First-principles data

formula, space group, case, method, d_min(Zn–Zn) [Å], d_min(Zn–Mo) [Å], d_min(Mo–Mo) [Å]
molybdenum (Mo), "Im-3m, cubic", "random substitution of molybdenum by zinc, 12.0 per 100 lattice sites", DFT-PBEsol, 2.61, 2.66, 2.59